crystal  space group  case  functional  result
Sr2ZnGe2O7  P-421m  -  DFT (r2SCAN)  formation energy -2.39 eV atom⁻¹
IrZrB4  Cmmm  point defect H_i  DFT (r2SCAN)  binding energy of a single interstitial H atom -1.59 eV; partial atomic volume of a single added H atom 3.3 Å³; difference in total cell magnetic moment (with minus without one interstitial H atom) 0.00 Bohr magnetons
ThAcB2C2  C2/m  -  DFT (r2SCAN)  formation energy -0.44 eV atom⁻¹
CuSe3Br  Pmna  -  r²SCAN+rVV10  magnetic moment 0.00 μB/atom